Simulation summary

Formula & Space group & System & Functional & Remark & Result \\
\hline
gaseous V(OMe) & - & name: methoxovanadium & binary-encounter-Bethe (BEB) theory on G0W0 levels//ωB97X-D3(BJ) & not checked against measurements & Maxwell-averaged electron ionisation rate coefficient ⟨σv⟩ at T$_e$ = 2 eV 1e-15 m³/s; Maxwell-averaged electron ionisation rate coefficient ⟨σv⟩ at T$_e$ = 3 eV 5e-15 m³/s; Maxwell-averaged electron ionisation rate coefficient ⟨σv⟩ at T$_e$ = 5 eV 2.2e-14 m³/s; Maxwell-averaged electron ionisation rate coefficient ⟨σv⟩ at T$_e$ = 10 eV 8.5e-14 m³/s \\
bare CoSi$_2$(111) slab whose topmost trilayer is Si–Co–Si & - & Si atom (in Br2Si; bonded to 2 Br, and to Co and Si of the surface) of reacted SiBr4 (split into Br2Si (on Co and Si) and 2 × Br (on Co and Si)), coverage 0.91 per nm² & r2SCAN ΔSCF on r2SCAN+rVV10 geometries & its lab check passed, but had no case like this; other products may be lower & Si 2p3/2 binding energy (referenced to the Fermi level, calibrated to one measured line) 100.56 eV; Si 2p3/2 BE shift from the substrate signal 1.17 eV; initial-state contribution to the substrate-referenced silicon 2p3/2 binding-energy shift 1.23 eV; core-hole screening contribution to the Si 2p3/2 BE shift relative to the substrate signal -0.06 eV \\
magnesium cadmium telluride Mg$_3$CdTe$_4$ & P$\bar{4}$3m & Mo replacing Cd (MoCd), an ordered alloy & HSE06 & - & nearest-neighbour Mo–Te distance, charge state +1 2.70 Å; Mo dopant offset from the lattice site at q = +1 0.14 Å; nearest-neighbour Mo–Te distance, charge state 0 2.80 Å; Mo dopant offset from the lattice site at q = 0 0.10 Å \\
low-cristobalite SiO$_2$(101) (single-silanol coverage: 4.9 nm⁻²) & - & band of the Si-O stretch of O bonded to Hf and Si (one mode per cell) at the reacting site after the step O-H* + Hf(MeCp)2Me(OMe) → O-Hf(MeCp)2(OMe)* + CH4, 1.6 nm² cell & PBEsol & not checked against measurements; another conformer than in r2SCAN+rVV10; the product may have lower forms & surface-normal component of the infrared intensity per cell 240 km/mol \\
an O vacancy in amorphous In-Zn oxide (In:Zn = 1:2) & - & 156-atom sample no. 5 & HSE06 (relaxed in HSE06) + transition-state theory with r2SCAN prefactors & a learned potential made the glass; not checked against measurements; corrected for the glass's own relaxation & defect diffusivity at 100 °C in charge state +2, as log10(D in cm²/s) -19.7; defect diffusivity at 200 °C in charge state +2, as log10(D in cm²/s) -15.5; defect diffusivity at 300 °C in charge state +2, as log10(D in cm²/s) -12.8; defect diffusivity at 400 °C in charge state +2, as log10(D in cm²/s) -10.9 \\
4H-SiC & P63mc & B on Si's site next to vanadium (V, which isn't a vacancy) on Si's site, 4H polytype, charge -1, spin 1/2, on the hexagonal site of Si and the quasi-cubic site of Si, about C1 symmetry, nucleus: Si with 4 C at 1.86 to 1.89 Å, 3.09 Å from the atom with the most spin & HSE06 & the isotropic part lacks core polarization & Fermi-contact hyperfine coupling a for silicon-29 -30.1 MHz; axial component b of the ²⁹Si hyperfine tensor (A∥ = a + 2b) -1.68 MHz \\
GaP (gallium phosphide) & F$\bar{4}$3m & Si substituting for Ga at the Ga core of a 30° Shockley partial, Burgers vector 1/6⟨112⟩, line along ⟨110⟩, glide plane (111), core structure: glide set, with its core atoms paired along the line, one defect per 15.4 Å of line & r2SCAN & this method missed its lab check in Si; includes the potential of a charged line, which depends on the cell & binding energy to the dislocation (positive = attractive) at a Fermi level 0.42 eV above the VBM 0.68 eV; binding energy to the dislocation (positive = attractive) at a Fermi level 1.47 eV above the VBM 0.68 eV \\
HfZrO4 & Pc & C on O's site next to interstitial H, on the O site with 1 Hf + 2 Zr neighbours at a mean 2.11 Å, net spin 0 μB at charge +1 and 1 μB at charge 0 & HSE06 & a lower electronic state was found; one charge is never the lowest (negative U); the carrier changes its orbital on the way; one vibration describes it poorly; the host also self-traps holes; from an extrapolated curve; such barriers missed their lab check, and real ones can be far lower & hole capture barrier from Marcus theory (initial charge state 0) 0.01 eV \\
decomposition of CH$_3$OH* into CH$_3$O* and H* over Rh(211) with MeCp preadsorbed at 1.7 × 10¹⁴ cm⁻² & - & 1.78 nm² cell & rev-vdW-DF2 & the layer has a lower arrangement that the search missed & length of the breaking O-H bond in the transition state 1.37 Å; TS imaginary mode frequency with a frozen slab (absolute value) 1229 1/cm; net Bader charge of the adsorbate at the transition state -0.27 e; change in forward activation energy on including zero-point energy -0.22 eV \\
bare AlN(10$\bar{1}$0) surface & - & gain peak (mostly the antisymmetric deformation of CH3 bonded to N) in the infrared difference spectrum (after less before, reacting groups only, field normal to the surface, 20 cm-1 line width) of the step Hf(NMe2)4 → Hf(NMe2)3* + NMe2*, 0.9 nm² cell & r2SCAN+rVV10 & not checked against measurements; the product may have lower forms & ΔI$_{IR}$ gained per cell (equal-height single line) 12 km/mol \\
clean (111) surface of Pt & - & reaction Me* → CH2* + H* (ligand's decomposition on a metal; following CH4 → Me* + H), 1.07 nm² cell & r2SCAN+rVV10 & its electronic state is in doubt & activation barrier 0.70 eV; reverse barrier 0.61 eV \\
reaction of gaseous Ru(CO)$_5$ with 2 Al(C$_2$H$_5$)$_3$(g) to give solid RuAl$_2$, 6 C$_2$H$_4$(g), 5 CO(g) and 3 H$_2$(g) & - & - & r2SCAN+rVV10//rev-vdW-DF2 & this method missed its lab check, putting depositions too far uphill & electronic reaction energy ΔE$_r$ 7.29 eV; ΔG at 200 °C with each gas at 1 bar -0.64 eV; ΔG at 300 °C with each gas at 1 bar -2.06 eV; ΔG at 400 °C with each gas at 1 bar -3.47 eV \\